Calculated properties

- BaAl2Si2O8 (barium aluminosilicate) (space group P-3): derived from diffusion Monte Carlo on cohesion (with LDA's fixed nodes) and from the RPA on formation and cohesion (on r²SCAN's orbitals) RPA underbinding in the cohesive energy 0.36 eV per atom
- AlB3C3 (space group C2/m): derived from diffusion Monte Carlo on cohesion (with LDA's fixed nodes) and from the RPA on formation and cohesion (on r²SCAN's orbitals) RPA underbinding in the cohesive energy 0.44 eV per atom
- anti-Ruddlesden-Popper Ca4Sb2O: derived from diffusion Monte Carlo on cohesion (with LDA's fixed nodes) and from the RPA on formation and cohesion (on r²SCAN's orbitals) RPA underbinding in the cohesive energy 0.18 eV per atom
- Al3BC3 (space group P63/mmc): derived from diffusion Monte Carlo on cohesion (with LDA's fixed nodes) and from the RPA on formation and cohesion (on r²SCAN's orbitals) RPA underbinding in the cohesive energy 0.37 eV per atom